Computed values

With PBEsol, we obtain for the (010) surface of InAlSe2 in P-1 (15.1 Å film) an EA of 4.14 eV.
With PBEsol, we obtain for the (11-20) Al₂InScN₄ surface in P3m1, no. 156 (8.3 Å slab) an EA of 3.33 eV.
With EV93, we obtain for the (100) surface of SrO3 in Aea2 (11.7 Å film) an EA of 1.42 eV.
With PBEsol, we obtain for the (100) BiKO₂ surface in C2/c, no. 15 (15.9 Å slab) an EA of 3.48 eV.
Calculations on the (010) surface of Cd2HgS3 in Cmc21 (3.6 Å film) with PBEsol yield an EA of 4.04 eV.
Calculations on the (010) Pb₅SSe₂Te₂ surface in I4mm, no. 107 (9.3 Å slab) with r2SCAN yield an EA of 3.63 eV.
Calculations on the (010) Sn₂Pb₅Se₇ surface in C2/m, no. 12 (13.4 Å slab) with LDA yield an EA of 4.05 eV.
Calculations on the (010) Al₂InB₂As₅ surface in Cm, no. 8 (7.5 Å slab) with HISS yield an EA of 4.08 eV.
With optB86b-vdW, we obtain for the (100) surface of CaTi2WO8 in C2/m (3.5 Å film) an EA of 4.80 eV.
With HSE06+D3, we obtain for a sheet of BiIn2Sb3Te9 in Cm (2 layers) an EA of 4.76 eV.
Calculations on the (001) InAgBaP₂ surface in C2/m, no. 12 (9.1 Å slab) with r2SCAN yield an EA of 2.31 eV.
Calculations on the (010) SrS₃ surface in Aea2, no. 41 (12.1 Å slab) with optB88-vdW yield an EA of 3.86 eV.
Calculations on the (110) surface of RbAg3Se2 in C2/m (8.3 Å film) with r2SCAN yield an EA of 2.74 eV.
Calculations on the (100) SnCdK₂S₄ surface in I-4, no. 82 (14.5 Å slab) with vdW-DF2 yield an EA of 4.32 eV.
Calculations on a freestanding sheet of H₂P₂ZrO₆ in P-3, no. 147 (2-layer) with r2SCAN+D3(BJ) yield an EA of 1.87 eV.
Calculations on the (100) LiKS surface in P4/nmm, no. 129 (12.8 Å slab) with LDA yield an EA of 2.00 eV.
Calculations on the (110) ordered Ga₀.₂Al₀.₈N surface in I4/m, no. 87 (13.7 Å slab) with r2SCAN yield an EA of 2.39 eV.
Calculations on the (110) CuCaAs surface in I4₁md, no. 109 (5.8 Å slab) with LDA yield an EA of 3.39 eV.
With LDA, we obtain for the (100) surface of Ge5Si in C2/m (11.9 Å film, hydrogen-capped) an EA of 3.68 eV.
Calculations on the (010) HgCd₂S₂Se surface in Imm2, no. 44 (6.3 Å slab) with r2SCAN+D3(BJ) yield an EA of 4.22 eV.
With optB86b-vdW, we obtain for the (11-20) ZnCaSi surface in P6₃/mmc, no. 194 (10.4 Å slab) an EA of 3.87 eV.
Calculations on the (11-20) AuAgCs₂Te₂ surface in P-6m2, no. 187 (4.7 Å slab) with HSE06 yield an EA of 1.61 eV.
With HISS, we obtain for a freestanding sheet of GaInSeTe in P3m1, no. 156 (2-layer) (remark: doubtful) an EA of 4.81 eV.
With PBEsol, we obtain for the (110) ZnTe surface (4.3 Å slab) an EA of 3.05 eV. In the lab, ZnTe (cubic, F-43m) shows an electron affinity of 3.5 eV.
With HSEsol, we obtain for the (101) Zn₂GeTe₄ surface in I-42m, no. 121 (5.3 Å slab) an EA of 3.77 eV.
With PBEsol+SOC, we obtain for a (100) slab of CdBa₂B₂O₆ (thickness ≈ 8 Å) an EA of 1.56 eV.
With r2SCAN, we obtain for the (001) surface of CsYbI3 in Pnma (4.2 Å film) an EA of 2.41 eV.
Calculations on a neutral Se-on-S antisite (site 2 of 2) in a sheet of Sb2SSeTe (20-atom cell) with PBEsol yield an EA of 4.63 eV.
Calculations on the (100) Pb₂OF₂ surface in P4₂/nmc, no. 137 (12.3 Å slab) with r2SCAN+rVV10 yield an EA of 2.96 eV.
With HSE06, we obtain for the (100) MgCaSb₂ surface in Pmmn, no. 59 (4.4 Å slab) an EA of 3.69 eV.
Calculations on the (10-11) Zn₂CaSb₂ surface in P-3m1, no. 164 (6.8 Å slab) with r2SCAN yield an EA of 3.46 eV.
With HSE06, we obtain for the (100) Ge₃Si₂C surface in I-4m2, no. 119 (7.4 Å slab, dangling bonds saturated with H) an EA of 3.34 eV.